DFT results

trigonal TeO₃ (P3̄1c) by derived from HSE06 and from an estimate of the branch point (r2SCAN+rVV10) => shifted charge neutrality level (CNL) relative to the CBM 1.070 eV
orthorhombic CdIn₃GeN₅ (C222₁) by derived from HSE06 and from an estimate of the branch point (r2SCAN) => shifted charge neutrality level (CNL) relative to the CBM 0.76 eV
tetragonal BiGaGe₇O₁₈ (P4₂nm) by derived from HSE06 and from an estimate of the branch point (r2SCAN) => shifted charge neutrality level (CNL) relative to the CBM 0.98 eV
monoclinic PbHg₄Zn₄Sn₃O₁₆ (P2) by derived from HSE06 and from an estimate of the branch point (r2SCAN) => shifted charge neutrality level (CNL) relative to the CBM 1.260 eV